compound & space group & system & theory & K$_0$ [GPa] & experimental value \\
\hline
GdNi$_3$B$_2$ & P6/mmm & - & DFT-r2SCAN & 195 & - \\
AgAuTe & Pc & - & r²SCAN+rVV10 & 35 & - \\
DyRuSi & Pnma & - & DFT-PBE & 133 & - \\
MnFeO$_3$(OH) & P2$_1$ & - & r²SCAN+U & 179 & - \\
Na2CdTe & Fm-3m & - & r²SCAN+rVV10 & 23 & - \\
LaNi$_4$Sb$_{12}$ & Im-3 & - & DFT-r2SCAN & 79 & - \\
Pb$_2$Pt$_5$O$_{12}$ & R-3 & - & r²SCAN+rVV10 & 55 & - \\
Sr(SeCN)2 & C2/c & - & r²SCAN+rVV10 & 29 & - \\
UNbO$_4$Cl$_2$ & P-1 & - & r²SCAN+rVV10 & 35 & - \\
Rh$_2$Sb & Pnma & - & DFT-r2SCAN & 183 & - \\
DyGa & Cmcm & - & DFT-PBE & 68 & - \\
UNi$_2$Si$_2$ & I4/mmm & - & DFT-r2SCAN & 147 & - \\
U2Co2In & P4/mbm & - & DFT-r2SCAN & 87 & - \\
CsCaBi & P4/nmm & - & r²SCAN+rVV10 & 18 & - \\
ScPtP & Pnma & - & DFT-r2SCAN & 155 & - \\
NaRhTl$_2$ & Cmcm & - & DFT-r2SCAN & 47 & - \\
V$_2$Be$_3$Si & Cmcm & - & DFT-r2SCAN & 186 & - \\
2H-NaTaS$_2$ & - & - & DFT-r2SCAN & 88 & - \\
MnAsO4 & Cmmm & - & r²SCAN+U & 169 & - \\
UCoNi & Cmcm & - & DFT-r2SCAN & 140 & - \\
Ni$_6$Ga$_2$Si & P-62m & - & DFT-PBE & 173 & - \\
rock-salt stannous telluride & - & - & r²SCAN+rVV10 & 47 & bulk modulus = 43.3 GPa (cubic, single crystal, 250 K, from single-crystal elastic constants) \\
MgPdGa2 & Cmcm & - & DFT-r2SCAN & 93 & - \\
Ca$_3$AsCl$_3$ & Pm-3m & - & DFT-r2SCAN & 41 & - \\
Ti$_2$Ru$_4$GeSi & P4/mmm & - & DFT-r2SCAN & 258 & - \\
HfReBN & Cmcm & - & DFT-PBE & 299 & - \\
LuC$_8$ & P6/mmm & - & DFT-r2SCAN & 201 & - \\
Sr$_2$Ag$_2$C$_{12}$Se$_3$ & P3 & - & r²SCAN+rVV10 & 94 & - \\
Zr$_2$Pd$_3$AgIn$_2$ & R3m & - & DFT-r2SCAN & 141 & - \\
ScNiAl & P-62m & - & DFT-r2SCAN & 117 & - \\
TaMnSi & P-62m & nonmagnetic calculation & DFT-PBE & 231 & - \\
Re3Pt & P63/mmc & - & DFT-PBE & 329 & - \\